F_O defect in melt-quenched amorphous InGaZnO₄ (quench rate: 3 K/ps), 3-fold O site, pre-defect distances 1.84/1.86 Å to Ga and 2.20 Å to In by DD-PBE0 (remark: a learned potential made the glass; not checked against measurements; one site in one model) -> trap depth Ec − Et (+/-) -0.21 eV
O interstitial in amorphous In-Ga-Zn-O (In:Ga:Zn = 1:1:4), at a site where it rests at charge 0 as a peroxide ion, with O bonded to Zn at 2.03 Å, Zn at 2.10 Å, Zn at 2.11 Å, and O bonded to Zn at 1.96 Å, In at 2.26 Å by DD-PBE0 (remark: a learned potential made the glass; not checked against measurements, and a related check on crystals missed; one site in one model) -> trap depth Ec − Et (0/2-) 1.11 eV, trap level Et − Ev (0/2-) 2.18 eV